Formula & Space group & System & Method & Result & observed \\
\hline
RuNiGeSi & Pm & -3% biaxial strain in the (001) plane, other dimensions held & MACE-MPA-0 (machine-learned potential) & elastic strain energy 30.56 meV/atom; mean in-plane stress σ$_∥$ (positive = tensile) -12.91 GPa & - \\
KCl (muriate of potash) & - & (001) biaxial strain, ε = -3.6% & GW (G₀W₀@PBE) & calculated minimum vertical band gap 8.019 eV & unstrained KCl (rocksalt, Fm-3m): band gap = 8.4 eV \\
hcp elemental iron & - & at 6 gigapascals & PBEsol & calculated E$_g$ 0.00 eV & Fe (phase not stated) at ambient pressure: band gap = 0 eV (a metal, no gap) \\
GaLiSSe & I2$_1$2$_1$2$_1$, orthorhombic & - & PBE & electron band mass 0.29 m_0 & - \\
Nb$_3$Hf$_5$ & Pm, monoclinic & - & LDA & formation energy from the elements 0.15 eV per atom & - \\
LiBiO2 & R-3m & - & PBE & density 7.438 g/cm3; avg. NN distance r$_{NN}$ 2.392 Å; unit-cell parameter a 3.472 Å; c-axis length 15.91 Å; average Bi-site bond length (6 nearest neighbors) 2.427 Å & - \\
CoFe$_5$B$_6$ & Amm2, orthorhombic & +3.6% equibiaxial strain in (100), other strain components zero & WC & net spin moment 0.70 μ_B/atom & - \\
Mo$_2$Nb & P-3m1, trigonal & - & MACE-MPA-0 (machine-learned potential) & lowest optical phonon frequency at Γ (imaginary shown as negative) 187.1 cm-1 & - \\